Formula & Space group & Case & Functional & Electronic DOS in a window of about ±0.2 eV centered on the Fermi energy [states/eV per atom] \\
\hline
CoNiAl2 & P4/mmm & (110) surface, 11.9 Å film & DFT-PBEsol & 0.571 \\